When CoNbO3 (R-3) is calculated with r2SCAN meta-GGA (remark: not the ground state; without LO-TO splitting), the highest optical phonon frequency at Γ is 605 cm⁻¹. When ordered Mo0.5W0.5Ge2 (Cmmm) is calculated with PET-OMat-S (machine-learned potential) (remark: without LO-TO splitting), the highest optical phonon frequency at Γ is 249 cm⁻¹. When SrNb2Ir2 (I4/mmm) is calculated with DFT (PBEsol) (remark: without LO-TO splitting), the highest optical phonon frequency at Γ is 247 cm⁻¹. When RbSeO4 (P-1) (on the lattice of KSeO4) is calculated with DFT (PBEsol) (remark: without LO-TO splitting), the highest optical phonon frequency at Γ is 947 cm⁻¹.